Calculated properties

Y2S2Se in R-3m was studied in HSE06+D3(BJ), where its theoretical smallest direct gap equals 3.742 eV.
palladium tin selenide (PdSnSe4) in C2/m (started as C2/m) was studied in rev-vdW-DF2 (remark: without LO-TO splitting), where its maximum zone-center phonon frequency (no LO-TO splitting) equals 236 cm⁻¹.
Within DFT-r2SCAN, Ga2Co2Ir2MnHf in P-4m2 is found to have a theoretical band-gap energy of 0.00 eV.
Pd3Co in P63/mmc was studied in WC, where its theoretical band-gap energy equals 0.00 eV.
the V-Ru-Ir-Rh compound V2RuIrRh8 in C2/m was studied in DFT-PBEsol, where its cell volume per atom equals 13.4 A^3/atom.
RbF5 in I41/amd was studied in DFT (LDA) (remark: doubtful: it includes the strain energy of another functional's geometry), where its formation energy equals -1.09 eV atom⁻¹.
Within mBEEF, Sn3Pb2Si3 in P3m1 (on the lattice of Sn3Ge2Si3) is found to have a theoretical band-gap energy of 0.00 eV.
Within PBEsol+SOC, lanthanum silicide (La3Si2) in P4/mbm (on the lattice of Pu3Si2) is found to have a DOS within ~0.2 eV of EF of 1.051 states/eV per atom.